DFT results

Cd3Hg3S4Se2 [P3m1] / M06-SX / calculated largest energy gap near the Fermi level: 0.812 eV / calculated ε(lowest unoccupied) − ε(highest occupied): 0.812 eV
Sc4RuAg [P4/mmm] / GGA-PBEsol / D(E) averaged from about 0.4 eV below to about 0.4 eV above EF: 1.223 states/eV per atom
Heusler ScPd2In [Fm-3m] / WC / calculated band gap: 0.00 eV
AgCu2PSe4(100) slab [I-42m], 5.7-Å-thick slab / SevenNet-l3i5 (machine-learned potential) / surface formation energy: 0.26 J/m^2
Pb2SnBr6 [C2/m] / r²SCAN+rVV10 / a-axis length: 7.576 Å / cell length b: 4.375 Å / unit-cell edge length c: 18.99 Å / mass density: 5.390 g/cm^3 / average nearest-neighbour interatomic distance: 3.026 Å / average distance between Sn and its 6 nearest neighbours: 3.002 Å
silica [Cc], Ag_Si (site 2 of 2), 1 out of 12 / HSE / calculated largest energy gap near the Fermi level: 4.246 eV / calculated ε(lowest unoccupied) − ε(highest occupied): 1.908 eV / net spin magnetization integrated over the cell: 3 Bohr magnetons / highest spin magnetic moment among all atomic sites: 0.799 Bohr magnetons; vs experiment: undoped SiO2 (amorphous, fused silica): band gap = 9.0 eV (298 K)
SrAuO2 [R-3m] / WC / average volume per atom: 19.3 A^3/atom
Ta2V2GeSi [P4mm], Al substituting for Ge, 1 in 4 / HISS / D(E) averaged from about 0.4 eV below to about 0.4 eV above EF: 0.308 states/eV per atom